Computed values

Formula & Case & Theory & Remark & Mean phonon-defect scattering rate from the force-constant change alone (0.5 THz) [ns⁻¹] & Mean phonon-defect scattering rate from the force-constant change alone (1 THz) [ns⁻¹] & Mean phonon-defect scattering rate from the force-constant change alone (1.5 THz) [ns⁻¹] & Mean phonon-defect scattering rate from the force-constant change alone (2 THz) [ns⁻¹] & Mean phonon-defect scattering rate from the force-constant change alone (3 THz) [ns⁻¹] \\
\hline
InP (indium(III) phosphide) & C$_{\mathrm{i}}$, charge state +2, free-carrier scattering neglected, defect concentration 1 × 10²⁰ cm⁻³ & HSE06 (partly with r²SCAN force constants) + T-matrix and Boltzmann transport & the same calculation in r2SCAN missed its lab check on dopants that give free carriers; the defect's scattering is probably a little low; from a small supercell, whose images affect the defect strongly & 0.29 & 20 & 100 & 65 & 70 \\